Computed values

r²SCAN gives a (110)-oriented surface of monoclinic HgCuO$_{2}$ in P2$_{1}$/c, No. 14 a surface energy γ of 0.75 J m-2.
r²SCAN predicts that the (111) surface of V5Si3 in I4/mcm has a surface energy γ of 2.59 J m-2.
r2SCAN+rVV10 predicts that a (101)-oriented surface of orthorhombic Sn$_{2}$InAs in Pmmn, No. 59 has a surface energy γ of 0.71 J m-2.
r²SCAN gives a (113)-oriented surface of orthorhombic boron carbide in Cmc2$_{1}$, No. 36 (remark: may be polar) a surface energy γ of 3.57 J m-2.